Simulation summary

At the r²SCAN level, NiZrP (P6_3/mmc) shows a min. plasma freq. over all directions of 3.84 eV, a largest plasma energy ħω_p along any direction of 4.46 eV, a root mean square Fermi velocity of 4.08 10⁵ m/s, a ρλ of 13.1 10⁻¹⁶ Ω m², a best-axis ρλ product of 11.9 10⁻¹⁶ Ω m² and a ρ0λ along the worst transport axis of 13.9 10⁻¹⁶ Ω m². According to HSE, KNa(NO2)2 (Pmm2) has a theoretical smallest direct gap of 4.34 eV. According to r²SCAN, RbLaTa2O7 (P4/mmm) has a ΔEf of -3.21 eV atom⁻¹. According to r2SCAN+D4, LuSBr (Pmmn) has a low-frequency dielectric constant of 9.3. At the GGA-PBEsol level, half-Heusler RuHfSb shows an electron-phonon-coupling-weighted log-average phonon energy of 13.9 meV, a λL (clean limit) of 60 nm, a clean-limit coherence length of 126 nm, a Fermi-surface variation of the superconducting energy gap Δ of 19 % and a λ⟨ω²⟩ of 163 meV². At the r²SCAN level, TaSbAs (C2/m) shows a ΔEf of -0.29 eV atom⁻¹. At the r²SCAN level, Sc3CS2 (P-3m1) shows a net magnetic moment μ of 0.00 μ_B/atom. According to r2SCAN+rVV10, Lu2AgBiTe2 (P-3m1) (remark: without LO-TO splitting) has a highest phonon wavenumber at q = 0 (without LO–TO splitting) of 151 cm-1. According to r²SCAN, Ta3In2S6 (Amm2) has a ΔEf of -1.06 eV atom⁻¹. According to G0W0 with spin-orbit coupling, LaLiCs2I6 (I4/m) has a theoretical bandgap energy of 5.25 eV. According to derived from G₀W₀@r2SCAN, corundum-type In2O3 (R-3c) has a quasi-particle gap from single-shot GW of 2.99 eV. In experiments on it, the band gap is 3.0 eV (corundum type, approximate). According to r2SCAN+rVV10 with independent particles and HSE06's gap, at 589 nm, Rb2SeBr4 (P4/mmm) has an optical birefringence at λ = 589 nm (provided ħω is below the direct bandgap) of 0.612 and a refractive index at 589 nm (for photon energies below the direct gap) of 2.06. According to GGA-PBEsol, NbBC (Cmcm) has a ΔEf of -0.37 eV atom⁻¹. According to r2SCAN+D4, Ge2TeSe (R3m) has a ΔEf of -0.13 eV atom⁻¹. At the HSE level, LaAcCrS4 (I4mm) shows a theoretical bandgap energy of 0.98 eV. At the r2SCAN+rVV10 level, BeAl2Po4 (I-4) (remark: without LO-TO splitting) shows a highest phonon wavenumber at q = 0 (without LO–TO splitting) of 431 cm-1.